Computed values

1. CuNi in R3̄m, no. 166: HSE06 hybrid DFT formation energy 0.0 eV/atom
2. NbRuTa in I4mm, no. 107: RPA@r²SCAN formation energy -0.3 eV/atom
3. Pt3Rh in P-6m2: PET-OMat-S (machine-learned potential) formation energy 0.0 eV/atom
4. HfMoNiSi2 in I-4m2: GAM formation energy -0.6 eV/atom